{"formula": "MnPd2Pt", "sg": "P4/mmm", "xc": "r²SCAN", "shear modulus μ [GPa]": 63.1, "elastic modulus [GPa]": 170, "Poisson's ratio σ": 0.34, "ρ_calc [g/cm3]": 12.9, "bulk modulus [GPa]": 180, "universal anisotropy index A^U": 0.94}
{"formula": "Pd2CuZn3Ga3", "sg": "P-62m", "xc": "r²SCAN", "magnitude of e²qQ/h at the Cu site [MHz]": 9.38, "highest ν_NQR(Cu) [MHz]": 4.69, "V_zz(Zn) [×10²¹ V/m²]": 3.05, "electric field gradient asymmetry η at the zinc nucleus": 0.54, "magnitude of e²qQ/h at the Zn site [MHz]": 9.01, "highest ν_NQR(Zn) [MHz]": 2.57}
{"formula": "NaMo2O13P3", "sg": "P-1", "xc": "r2SCAN+U", "V_zz(Na) [×10²¹ V/m²]": 0.74, "electric field gradient asymmetry η at the sodium nucleus": 0.90, "magnitude of e²qQ/h at the Na site [MHz]": 1.85, "highest ν_NQR(Na) [MHz]": 1.04}
{"formula": "Cs3SmP2O8", "sg": "P-3m1", "xc": "HSE06", "remark": "4f levels left out", "theoretical direct band gap [eV]": 6.57}